Computed values

According to r2SCAN + spin-orbit coupling, GeSb4S7 in P21/m, No. 11 (remark: The undoped crystal's own electrons and holes change the coefficient by 10 μV/K or more up to 10¹⁸ per cm³ at 900 K, and the second set's often at heavier doping and lower temperature too. Those values hang on the gap, and on giving electrons and holes the same relaxation time. r2SCAN usually makes a gap too narrow. HSE06 gives these bands a gap of 1.58 eV) has an electrical conductivity per relaxation time σ/τ of the undoped material in its most conductive direction at 600 K of 9.1e-05 ×10¹⁸ per Ω m s, an electrical conductivity per relaxation time σ/τ of the undoped material in its most conductive direction at 900 K of 0.0084 ×10¹⁸ per Ω m s, a second-highest principal conductivity over scattering time at 600 K without doping of 2.1e-05 ×10¹⁸ per Ω m s, a second-highest principal conductivity over scattering time at 900 K without doping of 0.0017 ×10¹⁸ per Ω m s, a relaxation-time-normalized conductivity at 600 K (undoped, third-highest principal value) of 6.5e-06 ×10¹⁸ per Ω m s and a relaxation-time-normalized conductivity at 900 K (undoped, third-highest principal value) of 0.00054 ×10¹⁸ per Ω m s.
At the r²SCAN level, RbLiF2 (rubidium lithium fluoride) in C2/c, No. 15 shows a maximum phonon frequency of 639 1/cm, a frequency of the uppermost LO branch as q → 0 of 639 1/cm, a phonon band center of 252 1/cm, a Debye temp. (from avg. phonon frequency) of 483 K, a largest phonon band gap of 59 1/cm and a vibrational zero-point energy of 46.9 meV atom⁻¹.
At the r²SCAN level, CsPO2F2 in Pnma shows a conduction-band Fröhlich electron–phonon coupling constant of 4.72, an electron polaron stabilization energy of 129 meV, an e⁻ polaron eff. mass of 1.8 m_0 and an averaged LO-phonon energy ELO of 25 meV.
At the r²SCAN level, Ba3Te2O9 in R-3c, No. 167 (at 300 K) shows a phonon thermal conductivity in the a direction inside one 100 nm grain of 0.82 W/(m K), a lattice thermal conductivity κL of an individual 100 nm crystallite along the b axis of 0.82 W/(m K) and a c-axis κph within one 100 nm crystallite of 1.3 W/(m K).
At the r²SCAN level, AgCoS2 in R-3m shows a maximum polar-mode LO frequency ωLO of 408 1/cm.
According to HSE06 + spin-orbit coupling, CuPt2S4 (copper platinum sulfide) in P2/m, No. 10 has an undoped thermopower S at 600 K with relaxation time inversely proportional to the DOS of -658 μV/K and an undoped thermopower S at 900 K with relaxation time inversely proportional to the DOS of -391 μV/K.
At the r²SCAN level, RhSbTe in P213, No. 198 (at 600 K) shows a frequency at which the normalised accumulated lattice thermal conductivity reaches 50% of 65 1/cm and a frequency at which the normalised accumulated lattice thermal conductivity reaches 90% of 141 1/cm.
At the r²SCAN level, L12 Mn3Sb (remark: without LO-TO splitting) shows a highest-frequency Γ mode without LO–TO splitting of 226 1/cm.